Computed values

r2SCAN+rVV10 run on ZnO in the flat-layer P6_3/mmc-type hexagonal structure (planarity imposed), 8.33% of cation sites occupied by Be, on a wurtzite-phase (0001) template at -2% epitaxial strain, single quasirandom Zn44Be4O48 supercell finished: volume per cation site = 22.35 Å^3, lattice constant ratio (c/a) = 1.709, σ∥ (mean in-plane stress, tensile positive) = -16.3 GPa
r2SCAN+rVV10 run on HfO2 (Pca2₁) doped with Ce at 12.5% of the cation sublattice, biaxially strained (+2%) (001) film, single Hf28Ce4O64 SQS, coherent polarization reversal through the tetragonal structure (remark: the tetragonal structure is distorted) finished: V/N_cation at the transition state = 35.28 Å^3, computed band gap Eg (at the transition state) = 2.38 eV
r2SCAN+rVV10 run on planar-constrained hexagonal h-AlN with 25% of the cations replaced by Be and 25% by Si, relaxed lattice parameters and positions (zero stress), one Al24Be12Si12N48 SQS, no configurational averaging finished: volume per cation site = 18.00 Å^3, lattice constant ratio (c/a) = 1.338
r2SCAN+rVV10 run on polar orthorhombic (Pca21) HfO2 with La on 12.5% of the cation sites and compensating vacancies on 3.12% of the O sites, with the dopants filling adjacent cation planes in turn, normal to the polar phase's c axis, stress-free, Hf28La4O62 cell, lowest unconstrained path found for polarization reversal in 32 formula units (remark: the polar phase is strongly distorted) finished: V/N_cation at the transition state = 34.72 Å^3, computed band gap Eg (at the transition state) = 3.68 eV
r2SCAN+rVV10 run on (V, N)-codoped ZrO2 in the antipolar Pbca structure (3.12% cation and 1.56% anion substitution, respectively), relaxed lattice parameters and positions (zero stress), one Zr31VO63N SQS, no configurational averaging finished: volume per cation site = 33.47 Å^3
r2SCAN+rVV10 run on polar orthorhombic (Pca21) ZrO2 with Lu on 6.25% of the cation sites and compensating vacancies on 1.56% of the O sites, (001) film at -2% biaxial strain, one quasi-random Zr30Lu2O63 cell, uniform polarization reversal with oxygen crossing the cation planes, through Pbcm finished: V/N_cation at the transition state = 32.92 Å^3, computed band gap Eg (at the transition state) = 3.30 eV
r2SCAN+rVV10 run on N,F-codoped polar orthorhombic HfO2 (Pca2_1) with N on 3.12% and F on 3.12% of the anion sites, polarization flipped uniformly in a stress-free Hf32O60N2F2 cell, polar layers and nonpolar spacers trading roles (remark: another path to the same state is lower) finished: V/N_cation at the transition state = 35.10 Å^3, computed band gap Eg (at the transition state) = 4.93 eV